Simulation summary

YScPd$_4$Sn$_2$ [R$\bar{3}$m] by DFT-PBEsol -> average volume per atom 18 Å3/atom
Cs$_2$SrZn$_2$Se$_4$ (010) [C2/m], 8.5 Å thick film by DFT-PBEsol -> electron affinity (EA) 2.6 eV
Hf$_4$Cu$_3$AgGe$_8$ [I$\bar{4}$2m] by DFT-r2SCAN -> average volume per atom 16 Å3/atom
W3Mo [C2/m], neutral W vacancy (site 2 of 3), 32-atom cell, Mo-rich by MACE-MPA-0 (machine-learned potential) -> E$_f$ 3.4 eV